First-principles data

With r2SCAN+rVV10, we obtain for LiPuSn₂Se₄ in P2/m, No. 10 an effective mass of electrons of 4.70 m_e.

Calculations on LiCrMo₂O₈ in P1̄, No. 2 with r2SCAN+U yield a C24 of -10.3 GPa, a C25 of 3.1 GPa, a C26 of -14.7 GPa, a C34 of 6.6 GPa, a C35 of 15.6 GPa and a C36 of -16.4 GPa.

With r2SCAN+U, we obtain for La₇AgMn₈O₂₄ in Pm3̄m, No. 221 a density of states at the Fermi energy of 0.078 per eV per atom.

With DFT-r2SCAN, we obtain for Ag₂Zr(SeO₃)₂F₂ in Cmce, No. 64 an effective mass of electrons of 1.00 m_e.

With r2SCAN+rVV10, we obtain for Tl2USb2S6 in P-1 a number of electrons in occupied 6s states per Tl atom of 1.9, an occupied Tl 6s band centre relative to the VBM of -4.68 eV, a number of electrons in occupied 6p states per Tl atom of 0.9, a number of electrons in occupied 6d states per U atom of 2.3, a number of electrons in occupied 5f states per U atom of 2.9 and an occupied U 5f band centre relative to the VBM of -0.63 eV.

With DFT-r2SCAN, we obtain for SrSc₂Pt₉ in R3̄m, No. 166 an unscreened Drude plasma frequency ħω_p of 3.63 eV, an unscreened plasma energy (minimum over polarisation directions) of 2.62 eV, a plasmonic figure of merit −ε′/ε″ at 633 nm of 0.40, a solar absorptance α_s (opaque) of 35 %, a T_lum (film thickness 10 nm) of 19 % and a hyperbolic spectral bandwidth Δ(ħω) of 0.00 eV.

Calculations on CdUTiO₆ in P3̄1c, No. 163 with DFT-HSE06 yield a calculated E_gap of 3.80 eV.

Calculations on Mg3FeAl9Si5 in P-62m with DFT-r2SCAN yield a ⟨V_Bader⟩(Mg) of 6.4 Å³, a ⟨V_Bader⟩(Fe) of 33.3 Å³, a ⟨V_Bader⟩(Al) of 8.8 Å³ and a ⟨V_Bader⟩(Si) of 32.6 Å³.

With r2SCAN+rVV10, we obtain for MnS2 in R-3m an electron DOS effective mass of 5.3 m_e, a N_C (300 K) of 3.1e+20 cm⁻³, an energy distance to the next-lowest conduction band with the same spin orientation of 0.47 eV, an effective mass of holes of 1.3 m_e, a hole DOS effective mass of 3.8 m_e and an effective density of states at the valence band edge at 300 K of 1.9e+20 cm⁻³.

With DFT-r2SCAN, we obtain for Ca₃PdAg₂ in Cmmm, No. 65 an unscreened Drude plasma frequency ħω_p of 5.58 eV, an unscreened plasma energy (minimum over polarisation directions) of 5.50 eV, an energy of the lowest-lying plasmon of 10.36 eV, a plasmonic figure of merit −ε′/ε″ at 633 nm of 1.7, a solar absorptance α_s (opaque) of 29 % and a T_lum (film thickness 10 nm) of 52 %.

With DFT-r2SCAN, we obtain for Na₃ScAl₂Se₆ in C2/m, No. 12 a formation enthalpy of -1.38 eV per atom.

Calculations on HfZr2RhAu2Al3 in Amm2 with DFT-r2SCAN yield a density of states at the Fermi energy of 0.42 per eV per atom.

Calculations on La₂RhCu₃ in Pmm2, No. 25 with DFT-r2SCAN yield an ε_2 at 0.5 eV excluding the intraband (Drude) term of 70, an ε_2 at 0.75 eV excluding the intraband (Drude) term of 46, an ε_2 at 1 eV excluding the intraband (Drude) term of 33, an ε_2 at 1.25 eV excluding the intraband (Drude) term of 27, an ε_2 at 1.5 eV excluding the intraband (Drude) term of 22 and an ε_2 at 2 eV excluding the intraband (Drude) term of 21.

Calculations on BaPaTaS₆ in P3̄1c, No. 163 with r2SCAN + SOC yield a valence-band spin splitting of 0.00 meV, a linear-in-k valence-band spin-splitting parameter of 0.00 eV Å, a conduction band spin-splitting energy of 0.00 meV and a k-linear conduction-band spin-splitting coefficient of 0.00 eV Å.

With DFT-r2SCAN, we obtain for CeNiZn in P6̄2m, No. 189 a σ_abs/V for a small spherical nanoparticle in water at λ = 400–700 nm of 13 μm²/μm³ and a σ_abs/V for a small spherical nanoparticle in water at λ = 700–1350 nm of 4.4 μm²/μm³.

With DFT-r2SCAN, we obtain for SrMg₂Pt₃ in P6/mmm, No. 191 a σ_abs/V for a small spherical nanoparticle in water at λ = 400–700 nm of 28 μm²/μm³ and a σ_abs/V for a small spherical nanoparticle in water at λ = 700–1350 nm of 4.1 μm²/μm³.

Calculations on CsLiPaSe₃ in Cmcm, No. 63 with DFT-HSE06 yield a calculated lowest direct bandgap of 2.42 eV.

With r2SCAN+rVV10, we obtain for KHg₂ScCl₈ in P1̄, No. 2 an occupied Cl 3p band centre relative to the VBM of -1.55 eV.

With r2SCAN+rVV10, we obtain for nickel phosphorus triselenide in R3̄, No. 148 a C11 of 133 GPa, a C12 of 34.3 GPa, a C13 of 9.0 GPa, a C33 of 31.8 GPa, a C44 of 7.9 GPa and a C14 of 0.0 GPa.

Calculations on Cu₂Ag₇ in I4/mmm, No. 139 with DFT-r2SCAN yield a σ_abs/V for a small spherical nanoparticle in water at λ = 400–700 nm of 39 μm²/μm³ and a σ_abs/V for a small spherical nanoparticle in water at λ = 700–1350 nm of 0.47 μm²/μm³.

With DFT-r2SCAN, we obtain for Ir3InGa2 in P4/mmm (remark: metallic, and in good metals electrons carry most of the heat) a Pugh's ductility index (B/G) of 2.77, a compressional wave velocity of 4.63 km s⁻¹, a v_t of 2.28 km s⁻¹, an average sound velocity of 2.56 km s⁻¹, a θ_D of 311 K and a theoretical minimum κ_L of 0.85 W/m·K.

With r2SCAN+U, we obtain for GaVO₃ in Pnma, No. 62 a shortest Ga–O distance of 1.87 Å and a shortest V–O distance of 1.94 Å.

With DFT-r2SCAN, we obtain for ZrTiPd in I4mm, No. 107 a color coordinate L* of 84, a color coordinate a* of -1, a colour coordinate b* of 2 and a metric chroma C*_ab of 2.

With DFT-HSE06, we obtain for Ra₃CoTa₂O₉ in P3̄m1, No. 164 a calculated E_gap of 4.01 eV.